Computed values

Q: What does r2SCAN + a wind-force scattering model give for the jump of one host Al atom into a neighboring Al vacancy in Pd2Al3 in P-3m1 (2.86 Å jump with fractional vector 0.33, 0.67, -0.29, from the 2d Al site to an equivalent one) (remark: this method missed its lab check; its sign is often wrong in transition metals)?
A: The electron-wind coefficient K = Z*<sub>wind</sub> ρ for current along the jump (negative for a push along the electron flow) is -137 μΩ-cm, the electron-wind coefficient K = Z*<sub>wind</sub> ρ for current along c (negative for a push along the electron flow) is -198 μΩ-cm and the electron-wind coefficient K, wind effective charge times resistivity, for current perpendicular to c (negative for a force along the electron flow) is -114 μΩ-cm.

Task: estimate the transition-state theory on PBE0-D3(BJ) on r2SCAN+rVV10 geometries result for one H2 molecule in amorphous SiO2 (remark: not checked against measurements; a learned potential made the glass; uncertain by an order of magnitude or more; in some cells one of the path's saddles is unconfirmed, so the barrier may be too low).
Answer: median log10 gas permeability over 5 cells (mol·m⁻¹·s⁻¹·Pa⁻¹, dilute limit, 25 °C) -18.7, median log10 gas permeability over 5 cells (mol·m⁻¹·s⁻¹·Pa⁻¹, dilute limit, 200 °C) -16.6, median log10 gas permeability over 5 cells (mol·m⁻¹·s⁻¹·Pa⁻¹, dilute limit, 400 °C) -15.5 and median log10 gas permeability over 5 cells (mol·m⁻¹·s⁻¹·Pa⁻¹, dilute limit, 900 °C) -14.2

Task: estimate the r2SCAN+rVV10 result for SiF<sub>2</sub> on H-terminated Si<sub>0.5</sub>Ge<sub>0.5</sub>(100)-(2×1), with one H per dimer atom (associative (non-dissociative) adsorption at 0.82 nm⁻²) (remark: not checked against measurements; one random arrangement of the alloy; at best metastable, as a reacted form is lower in r2SCAN+rVV10).
Answer: E<sub>ads</sub> (negative for stable adsorption) -0.48 eV

Task: estimate the r2SCAN with a full core hole result for an O atom (neighbours Ga at 1.89 Å (which has 4 O), In at 2.05 Å (4 O), In at 2.10 Å (5 O); 2.53 Å from the defect) at an O vacancy (charge +2; the missing O was bonded to 3 In and 1 Ga; nearest metals In at 2.2 Å, Ga at 2.3 Å, In at 2.5 Å, In at 2.6 Å and Ga at 3.8 Å) in amorphous In-Ga oxide (In:Ga = 1:1) (1 eV broadening, energy scale calibrated to ZnO's measured peak) (remark: not checked against measurements; a learned potential made the glass).
Answer: absolute height of the 1st of 4 peaks in the oxygen K-edge absorption spectrum 0.87 Mb, σ<sub>abs</sub> at O K-edge peak 2 of 4 0.95 Mb, oxygen K-edge X-ray absorption cross section at peak 3 of 4 0.88 Mb and cross section at the 4th of 4 maxima in the O K-edge XANES 0.36 Mb